Calculated properties

HSE06 on r2SCAN geometries predicts that an In atom (bonded to 6 O; to 5 O without the defect; 3.57 Å from the defect) at an O vacancy with one H 2.8 Å away (charge -1; as H on metal; the missing O was bonded to 2 In and 2 Ga; the metals nearest to the vacant site are In at 1.8 Å, Ga at 1.9 Å, In at 2.2 Å, Ga at 2.5 Å and Ga at 3.6 Å) in amorphous In-Ga-O with In:Ga = 2:1 (remark: such values missed their lab check, which had only other elements; a learned potential made the glass; metals trap two of the electrons, and in HSE06 such forms are almost never as stable as charge +1; includes a lasting rearrangement of the glass) has a C_Q(¹¹⁵In) of -183 MHz.